Task: estimate the the study of doping limits (r²SCAN+rVV10, against HSE06's band edges) result for CdAsP in C2.
Answer: p-type pinning level E_pin − E_VBM 0.08 eV, E_CBM − E_pin for n-type doping -0.33 eV and doping limit (lesser of n-type and p-type) -0.33 eV